1. Cl-covered Ag(100) at a coverage of 18.1 Cl atoms/nm², starting from the clean surface, surface area of 1.33 nm² per cell: r²SCAN+rVV10 (remark: a rebuilt layer, which a real surface needn't reach; from a provisional projection) mean Cl-Ag ICOHP (added Cl bonded to 5 Ag, with at least one of those over 0.6 Å above it) -0.70 eV, mean Cl-Ag bond order ICOBI (added Cl bonded to 5 Ag, with at least one of those over 0.6 Å above it) 0.11
2. α-AlF3, O interstitial (O_i): HSE06 hybrid DFT (remark: a lower state may be missing; this method missed its lab check on levels) zero phonon line (hole capture at charge -1) 6.24 eV, relaxation energy (hole capture at charge -1) 3.58 eV, mean phonon energy (hole capture at charge -1) 60 meV, lower bound on the Huang Rhys factor (hole capture at charge -1) 59.3, classical barrier to nonradiative capture (hole capture at charge -1) 0.49 eV, emission peak if radiative (hole capture at charge -1) 2.65 eV
3. amorphous Ga2O3, Ga atom (bonded to 4 O; 2.69 Å from the defect) at interstitial H (charge +1; as a hydroxyl; nearest metals Ga at 2.4 Å, Ga at 2.5 Å, Ga at 2.6 Å, Ga at 2.6 Å and Ga at 2.7 Å): HSE06 on r²SCAN geometries (remark: such values missed their lab check; a learned potential made the glass) quadrupole coupling C_Q of ⁷¹Ga 12.0 MHz
4. bimolecular gas-phase exchange MoOF4 + SiH(CH3)3 → MoH(O)F3 + SiF(CH3)3: transition-state theory with Eckart tunneling on ωB97M-V//ωB97X-D3(BJ) (remark: not checked against measurements; part of the path wasn't followed, so the barrier may be higher) log10 of the rate constant in cm³ molecule⁻¹ s⁻¹ (100 °C, high-pressure limit) -23.1, log10 of the rate constant in cm³ molecule⁻¹ s⁻¹ (200 °C, high-pressure limit) -21.4, log10 of the rate constant in cm³ molecule⁻¹ s⁻¹ (300 °C, high-pressure limit) -20.2, log10 of the rate constant in cm³ molecule⁻¹ s⁻¹ (400 °C, high-pressure limit) -19.4
5. gas-phase dissociative ionization e⁻ + AlMe(OEt) → AlMe + OEt⁺ (rearranged) + 2 e⁻: ωB97M-V//ωB97X-D3(BJ) (remark: not checked against measurements) thermochemical threshold energy at 0 K 9.44 eV
6. the reaction CCO* → CO* + C* on Ir(211): harmonic transition-state theory on r²SCAN+rVV10//rev-vdW-DF2 (remark: the same calculation in rev-vdW-DF2 missed its lab check on barriers) log10 of the forward rate constant in s⁻¹ (200 °C) 9.9, log10 of the forward rate constant in s⁻¹ (300 °C) 10.5, log10 of the forward rate constant in s⁻¹ (400 °C) 10.9, log10 of the backward rate constant in s⁻¹ (300 °C, per site at unit coverages) -0.8
7. pair of neutral Cr and Sn atoms in vacuum, energetically most favorable electronic state identified: scalar-relativistic r²SCAN highest occupied orbital energy (0.3 Å apart) -5.25 eV, highest occupied orbital energy (0.35 Å apart) -5.72 eV, highest occupied orbital energy (0.4 Å apart) -5.72 eV, highest occupied orbital energy (0.45 Å apart) -5.80 eV, highest occupied orbital energy (0.5 Å apart) -5.73 eV, highest occupied orbital energy (0.6 Å apart) -4.54 eV
8. Si, Ni at a substitutional site (NiSi), charge +1, spin 1/2, about C3v symmetry, nucleus: Si with 1 Ni at 2.28 Å and 3 Si at 2.36 Å, 2.28 Å from the atom with the most spin: PBEsol on HSE06 geometries (remark: sensitive to the k-mesh; the isotropic part lacks core polarization) isotropic ²⁹Si hyperfine coupling a -74.4 MHz, axial ²⁹Si hyperfine coupling b (A∥ = a + 2b) -21.7 MHz
9. Pbca-phase Hf0.5Zr0.5O2:Si (Si on 6.25% of cation sites) containing uncompensated vacancies on 3.12% of O sites, zero stress, one Hf15Zr15Si2O62 special quasirandom structure (SQS): r²SCAN+rVV10 effective coordination number of O 3.2, mean bond length of O 2.098 Å
10. reaction SiO* → O* + Si* on Si-terminated MnP-type RhSi(011) (axes b < a < c): rev-vdW-DF2 O-Si distance in the transition state (breaking bond) 2.83 Å, magnitude of the transition state's imaginary frequency (rigid slab) 117 cm-1, net Bader charge on the adsorbate in the transition state -0.82 e, zero-point correction to the forward barrier -0.03 eV
11. an isolated pair of neutral Al and Cl atoms, lowest electronic state found, classical scattering by the repulsive part of the potential, by centre-of-mass energy: scalar-relativistic CCSD(T) (remark: not checked against measurements) momentum-transfer cross section (at 100 eV) 3.03 Å², momentum-transfer cross section (at 300 eV) 1.58 Å², momentum-transfer cross section (at 1000 eV) 0.717 Å², momentum-transfer cross section (at 3000 eV) 0.293 Å²
12. Zn substituting for one Rh atom at a depth of 4.3 Å in Rh(111): rev-vdW-DF2 (remark: this method missed its lab check on pure metals) substitution energy (Zn taken from solid Zn, Rh returned to solid Rh) -0.23 eV
13. the reaction W((CH3)3CN)2* + O* → W(CH3C(CH2)(CH3)N)((CH3)3CN)* + OH* on W(110): optB88-vdW//rev-vdW-DF2 (remark: this method puts whole depositions too far uphill; a ligand is bound by another atom than usual) reaction energy (each species adsorbed separately) 0.81 eV
14. AlNi [Pm-3m], freestanding (100) thin film (t = 0.43 nm), 3 atomic layers, Al-terminated on both sides, T = 300 K, transport along [010]: r2SCAN meta-GGA (remark: not checked against measurements) ballistic conductance per width 8.43 G₀/nm, ballistic conductance per cross-sectional area 1.52 ×10¹⁵ S/m², ratio to the bulk's ballistic conductance per area 1.54, ratio to the bulk's conductivity (at the same constant relaxation time) 1.54
15. reaction Zn(C2H5)(hfac)* → Zn(hfac)* + C2H5* on Cu(111), hfac: hexafluoroacetylacetonate: harmonic transition-state theory on RPBE//rev-vdW-DF2 (remark: the reactant is unbound in this method, so this means little) log10 of the forward rate constant in s⁻¹ (200 °C) 12.3, log10 of the forward rate constant in s⁻¹ (300 °C) 12.2, log10 of the forward rate constant in s⁻¹ (400 °C) 12.2
16. indium gallium oxide (amorphous, 1 In per 5 Ga), O atom (bonded to 1 In and 2 Ga; 2.04 Å from the defect) at interstitial H (charge +1; as a hydroxyl; nearest metals In at 2.4 Å, Ga at 2.5 Å, In at 2.6 Å, Ga at 3.0 Å and Ga at 3.4 Å): r2SCAN meta-GGA (remark: not checked against measurements; a learned potential made the glass; without the cell's charged background, about 0.2 eV higher per unit of positive charge; with the core hole its sign may differ) initial-state O 1s binding-energy shift (relative to its element's mean in the defect-free film) -0.71 eV, initial-state O 1s binding-energy shift (relative to the same atom without the defect) 0.01 eV
17. 4H-SiC [P63mc], Pb on C's site, on the 2b site with 4 Si neighbours at a mean 1.88 Å: HSE06 hybrid DFT zero phonon line (electron capture at charge +1) 2.07 eV, relaxation energy (electron capture at charge +1) 0.43 eV, mean phonon energy (electron capture at charge +1) 79 meV, lower bound on the Huang Rhys factor (electron capture at charge +1) 5.4, classical barrier to nonradiative capture (electron capture at charge +1) 1.59 eV, emission peak if radiative (electron capture at charge +1) 1.64 eV
18. pair of neutral Ca and Cd atoms in vacuum, lowest electronic state found, unrestricted calculation: scalar-relativistic MP2 (remark: unlike r2SCAN's) net number of unpaired spins (2.2 Å apart) 0.00, net number of unpaired spins (2.4 Å apart) 0.00
19. bare TiN(100) surface, (tert-butyl)(dimethylamino)dimethylsilane adsorbed, A = 1.16 nm² per cell: r²SCAN+rVV10 (remark: not checked against measurements) molecular adsorption energy (negative if bound) -1.10 eV
20. one Ni atom on free-standing pristine monolayer 1H-WSe2, at 4% biaxial tension, where it lands, in a periodic sheet of 81 atoms: r²SCAN+rVV10 highest filled level relative to the vacuum (on the atom's side) -5.40 eV, lowest empty level relative to the vacuum (on the atom's side) -4.28 eV
21. amorphous HfO2 film surface with an areal OH density of 6.7/nm², reaction Hf(NMe2)4 → HfC8H24N4(H)* (in which the surface's O-H bond parts, with what it took from the surface in brackets; Hf(NMe2)4 = tetrakis(dimethylamido)hafnium) at a full inhibitor layer of butanethiol (bound by BuSH + OH* → C4H9S* + H2O; 3.3 per nm²), less one molecule per cell,, A = 1.19 nm² per cell: ωB97M-V//r²SCAN+rVV10 (remark: not checked against measurements; one patch of a glass that a learned potential made) reaction energy (from the separated reactants to the adsorbed products) -2.33 eV
22. dissociation of TaI3* into TaI2* and I* on N-terminated ε-TaN(10-11): r²SCAN+rVV10//rev-vdW-DF2 (remark: the same calculation in rev-vdW-DF2 missed its lab check) activation barrier from the adsorbed reactant 0.04 eV
23. gas-phase dissociation SiH(OMe)3 → SiH(OMe)2 + OCH3: PBE0-D3(BJ)//ωB97X-D3(BJ) (remark: not checked against measurements) bond dissociation energy at 0 K 4.90 eV
24. elementary step acac* + NH3* -> Hacac* + NH2* on the Ru(0001) surface, Hacac: acetylacetone (enol), acac: acetylacetonate: RPBE//rev-vdW-DF2 (remark: a lower minimum lies just before the saddle) activation barrier from the separately adsorbed reactants 1.14 eV
25. ZrO2:Be (Pca2₁, 3.12% cation-site substitution, 1.56% of O sites vacant for charge balance), unstressed, a single quasi-random Zr31BeO63 supercell, uniform P reversal in which polar and spacer layers trade places: r²SCAN+rVV10 volume per cation site (at the transition state) 33.94 Å³, computed band gap (at the transition state) 4.39 eV
26. reaction Ru(dmpd)2(g) → Ru(s) + 17/2 C(s) + 11/2 CH4(g), dmpd: 2,4-dimethylpentadienyl: r²SCAN+rVV10//rev-vdW-DF2 (remark: this method missed its lab check, putting depositions too far uphill) electronic reaction energy -5.77 eV, reaction free energy with each gas at 1 bar (200 °C) -8.85 eV, reaction free energy with each gas at 1 bar (300 °C) -9.43 eV, reaction free energy with each gas at 1 bar (400 °C) -9.98 eV
27. polar orthorhombic (Pca21) HfO2 with Al on 3.12% of the cation sites and Nb on 3.12% of the cation sites, stress-free, one quasi-random Hf30AlNbO64 cell: DFT-LDA (remark: not checked against measurements) lattice constant a 5.179 Å, lattice constant b 4.961 Å, lattice constant c 4.986 Å
28. the reaction MoO2Br2* → MoO2Br* + Br* on Mo(110) precovered with 10.7 H per nm², 1.12 nm² cell: harmonic transition-state theory on rev-vdW-DF2 (remark: this method missed its lab check on clean surfaces' barriers; the layer rearranges into a higher form than its reference, and a lower one may exist; may be too fast, as any rise to the separated fragments isn't counted) log10 of the reaction probability per collision from the gas (300 °C, if the layer doesn't block it) 0.0
29. low-density amorphous structure of InGaZnO4 at 5.53 grams per cubic centimetre, Ga atom (neighbours O at 1.84, 1.84 and 1.86 Å; H at 1.63 Å; nearest metal In at 3.04 Å; 1.63 Å from the defect) at an O vacancy holding two H (charge 0; as two H on metals; the missing O was bonded to 2 In, 1 Ga and 1 Zn; nearest metals Ga at 1.7 Å, Zn at 2.1 Å, In at 2.5 Å, In at 2.8 Å and Ga at 2.9 Å): LAK ΔSCF on r²SCAN geometries (remark: not checked against measurements; a learned potential made the glass) core-level Ga 2p binding-energy shift (relative to its element's mean in the defect-free film) 0.45 eV
30. amorphous Al2O3 with 7.2 OH per nm², Br atom (in Br3Si; bonded to Si; one of 3 alike) of reacted SiBr4 (split into Br3HOSi (with OH from the slab, with no bond to the surface) and Br (on Al)), coverage 0.90 per nm²: PBEsol ΔSCF on r²SCAN+rVV10 geometries (remark: not checked against measurements; one small patch, and a learned potential made the glass; the surface is metastable, as it has a lower form; other products may be lower) core-level Br 3d5/2 binding-energy shift (relative to Br bonded to Si in gaseous SiBr4) -1.34 eV
31. bare CoSi2(111) slab whose topmost trilayer is Si–Co–Si, surface Si atom (bonded to 3 Co, and to N of the adsorbate; 0.1 Å above the adsorbate-free surface's top heavy atom) beside intact adsorbed SiH3(NEt2), at a coverage of 0.91/nm²: PBEsol ΔSCF on r²SCAN+rVV10 geometries (remark: its lab check passed, but had no case like this; at best metastable, as a reacted form is lower) core-level Si 2p3/2 binding energy (from the Fermi level, calibrated to one measured line) 99.54 eV, core-level Si 2p3/2 binding-energy shift (relative to the substrate's own line) -0.04 eV
32. dissociative attachment process e + SnH2Cl2 → H + SnHCl2⁻ in the gas phase: B2GP-PLYP-D3(BJ)//ωB97X-D3(BJ) (remark: not checked against measurements) thermochemical threshold energy at 0 K -0.32 eV